Computed values

Calculations on Ti₅Te (space group Cmmm) with MVS yield a density of states within about 0.2 eV of the Fermi energy of 1.051 states/eV per atom.
With DFT (r2SCAN), we obtain for Co₅Ir₄ (space group I4/mmm) a density of states within about 0.2 eV of the Fermi energy of 1.099 states/eV per atom, a spin polarisation in the vicinity of the Fermi level of -27.44 % and a largest single-site spin moment (m_max) of 1.926 Bohr magnetons.
With BLYP, we obtain for Bi₂AgPt (space group P3̄m1) a density of states within about 0.2 eV of the Fermi energy of 0.364 states/eV per atom and a ⟨vF⟩ of 7.390 10⁵ m/s.
With HSEsol, we obtain for a (110)-cut slab of SnZr₈ (film thickness ~14 Å, {100}-oriented with respect to the parent cubic axes, Sc in place of the outermost Zr) a density of states within about 0.2 eV of the Fermi energy of 1.087 states/eV per atom.
Calculations on the (001) surface of Sc6Ru5Ge (space group Immm) (20.2 Å film) with r2SCAN+D3(BJ)-ATM+SOC yield a density of states within about 0.2 eV of the Fermi energy of 0.607 states/eV per atom.
Calculations on the (11-20) surface of TaMo3C2N2 (space group P-6m2) (5.8 Å film) with optB88-vdW yield a density of states within about 0.2 eV of the Fermi energy of 0.648 states/eV per atom.
With DFT (r2SCAN), we obtain for a NbHf₂C₃(101̄0) slab (space group P3̄m1) (8.4 Å thick film) (remark: doubtful: the average over energy may be far from the value at the Fermi level itself, and can even change the other way) a density of states within about 0.2 eV of the Fermi energy of 0.282 states/eV per atom.
With DFT-PBEsol, we obtain for an AuTa₈(001) slab (space group I4/mmm) (6.8 Å thick film) a density of states within about 0.2 eV of the Fermi energy of 1.138 states/eV per atom.
With hybrid DFT (HSE06), we obtain for a (110)-cut slab of Ru₂MoHf₃ (~11 Å thick, outermost Ru replaced by Fe) a density of states within about 0.2 eV of the Fermi energy of 0.416 states/eV per atom, a spin polarisation in the vicinity of the Fermi level of -10.62 % and a largest single-site spin moment (m_max) of 2.755 Bohr magnetons.
Calculations on an AuPtW(110) slab (space group P4/nmm) (9.8 Å thick film) with optB88-vdW yield a density of states within about 0.2 eV of the Fermi energy of 0.628 states/eV per atom.
Calculations on a (110)-cut slab of LaO (~10 Å thick) with DFT (r2SCAN) yield a density of states within about 0.2 eV of the Fermi energy of 0.664 states/eV per atom.
Calculations on a Pt₂La₃Ca(110) slab (space group Pmc2₁) (4.3 Å thick film) with hybrid DFT (HSE06) yield a density of states within about 0.2 eV of the Fermi energy of 0.824 states/eV per atom.
With DFT (r2SCAN), we obtain for RhRuHf₂ (space group Fm3̄m) a density of states within about 0.2 eV of the Fermi energy of 0.747 states/eV per atom and a ⟨vF⟩ of 4.274 10⁵ m/s.
With HISS, we obtain for the (10-10) surface of Cs2BiF6 (space group P-3m1) (22.4 Å film) (remark: doubtful: the average over energy may be far from the value at the Fermi level itself, and can even change the other way) a density of states within about 0.2 eV of the Fermi energy of 0.557 states/eV per atom.
Calculations on HgDy (space group Pm3̄m) with DFT (r2SCAN) yield a density of states within about 0.2 eV of the Fermi energy of 4.423 states/eV per atom, a ⟨vF⟩ of 1.045 10⁵ m/s, a spin polarisation in the vicinity of the Fermi level of -86.98 % and a largest single-site spin moment (m_max) of 4.679 Bohr magnetons.
Calculations on a TaZr₂Si₂(100) slab (space group P4/mbm) (17.1 Å thick film) with DFT (r2SCAN) yield a density of states within about 0.2 eV of the Fermi energy of 0.642 states/eV per atom.